DFT results

According to rVV10, monoclinic C10H10Br2O2 in Cc (at 2 GPa) (remark: doubtful) has a m_e* of 2.12 m_0. According to rev-vdW-DF2, orthorhombic CuC2N3 in Cmcm has a m_e* of 0.38 m_0. At the r²SCAN+rVV10 level, monoclinic K2ZrTiO6 in Cm (-0.8% uniaxial strain along [100]) shows a m_e* of 1.66 m_0. At the r²SCAN+rVV10 level, p-chloranil (C6Cl4O2) (-0.75% biaxial strain in the (001) plane) (remark: doubtful) shows a m_e* of 3.44 m_0. At the HISS level, monoclinic C4H4O2 in P21 shows a m_e* of 1.68 m_0. At the DFT-PBEsol level, tetragonal Ta4Os2NiPdSn4 in I-4 (+3% biaxial strain in the (001) plane, other dimensions held) shows a m_e* of 0.74 m_0. According to DFT (r2SCAN), orthorhombic Na2HfF6 in Immm has a m_e* of 4.25 m_0. At the DFT (r2SCAN) level, monoclinic YScTl2S4 in P2/m shows a m_e* of 0.79 m_0. According to DFT-PBEsol, orthorhombic ScGeNO2 in Imma has a m_e* of 0.93 m_0. According to mBJ, monoclinic SnGe4SiN8 in Pm (+1.8% shear strain between [100] and [010]) has a m_e* of 0.32 m_0. According to DFT-PBEsol, tetragonal Rb2MgF2I2 in I4/mmm has a m_e* of 0.36 m_0. According to MS1, cubic Mg6TiO8 in Fm-3m (+2% uniaxial strain along [001]) (remark: doubtful) has a m_e* of 3.11 m_0. At the rev-vdW-DF2 level, monoclinic NbOBr2I in C2 (remark: doubtful) shows a m_e* of 3.83 m_0. According to TPSS, TaSbO5 in Pmc21 has a m_e* of 0.51 m_0. At the hybrid DFT (HSE06) level, β-CsPbBr3 (-3% uniaxial strain along [001]) (remark: doubtful: the result may have an error that comes from the set-up or the analysis) shows a m_e* of 0.25 m_0. According to rev-vdW-DF2, rhombohedral Mg3Cd2S5 in R3m has a m_e* of 0.18 m_0. According to hybrid DFT (HSE06), orthorhombic SnBrI in Pnma (on the lattice of SnClI) (remark: doubtful) has a m_e* of 0.31 m_0. According to DFT (r2SCAN), triclinic C5H4N2O3S2 in P-1 (-3.6% biaxial strain in the (001) plane) has a m_e* of 2.34 m_0. According to hybrid DFT (HSE06), trigonal ScGe2SbTe5 in P3m1 has a m_e* of 0.22 m_0. According to HSE06+D3, tetragonal GeBr4 in I-42m (at 3 GPa) has a m_e* of 0.85 m_0. According to hybrid DFT (HSE06), cubic Rb2PdH6 in Fm-3m (-0.5% biaxial strain in the (001) plane) (remark: doubtful) has a m_e* of 0.68 m_0. According to DFT-PBEsol, orthorhombic BaSrHfS4 in Cmmm (+0.5% biaxial strain in the (001) plane) (remark: doubtful) has a m_e* of 0.23 m_0. According to BEEF-vdW, Ba5MgTe5S in Cm (remark: doubtful) has a m_e* of 0.45 m_0. According to r²SCAN+D4, UBi2O6 in P-3m1 has a m_e* of 3.49 m_0.